At the rev-vdW-DF2 level, TaI5 adsorbed on Al-terminated Al3Ta(110) precovered with 7.2 CH3 per nm² (1.4 nm² cell) (remark: this method missed its lab check on clean surfaces; an adsorbed state may be short-lived; the layer has a lower arrangement that the search missed; it binds differently on the clean surface) shows a change in adsorption energy from the clean surface (positive if weaker) of 2.11 eV.